Simulation summary

Compound & Space group & Method & Fe atomic magnetic moment μ(Fe) [μB] \\
\hline
manganese iron tin oxide (Mn2FeSnO6) & P1 & r²SCAN+U & -3.89 \\